{"formula": "21R-SiC", "case": "B atom occupying a Si lattice site (site 3 of 7), dopant: B, 14.3%", "measured": "undoped SiC (21R, R3m): band gap = 2.86 eV (4.2 K, indirect, exciton gap (exciton binding energy not added))", "xc": "GFN1-xTB (tight binding)", "calculated largest gap near EF [eV]": 1.440, "calculated occupied-unoccupied gap [eV]": 0.000}
{"formula": "LaLuO3", "sg": "P2_1/m", "xc": "r²SCAN", "remark": "doubtful", "hole effective mass (harmonic mean over directions) [m_e]": 5.160}
{"formula": "WSiC2", "sg": "P63mc", "case": "(10-10) surface, 10.8 Å film", "xc": "PBE", "workfunction [eV]": 4.31}
{"formula": "SnSi3", "sg": "R3m", "xc": "HSE06@PBE", "calculated E_gap [eV]": 0.69}